DFT results

Q: What does transition-state theory on rev-vdW-DF2//r²SCAN+rVV10 (no better than guessing on published processes) give for the initial uptake of HfCl4 after the inhibitor diethyl disulfide (100 Pa; a full layer wherever it stays) on bare Ru(0001) vs. a-HfO2 (6.7 OH/nm²) (precursor at 10 Pa) (remark: this method missed its lab check on sticking probabilities; first steps on ideal surfaces, not a film's selectivity; one patch of a glass that a learned potential made; this approach missed its lab check on selectivity; uptake on HfO2 may be too high; uptake on Ru(0001) is rough)?
A: The orders of magnitude by which uptake on Ru(0001) is faster than on HfO2 at 150 °C is -8.9.